Compound & Case & Method & ECN of Ga & Mean bond distance of Ga to its bonded neighbours [angstrom] & ECN of In & Mean bond distance of In to its bonded neighbours [angstrom] & ECN of N & Mean bond distance of N to its bonded neighbours [angstrom] \\
\hline
layered hexagonal (held flat) GaN with In on 8.33% of the cation sites & clamped to the wurtzite phase's (0001) plane at -3% biaxial strain, one quasi-random Ga44In4N48 cell & r2SCAN+rVV10 & 3.2 & 1.850 & 3.3 & 2.069 & 3.1 & 1.857 \\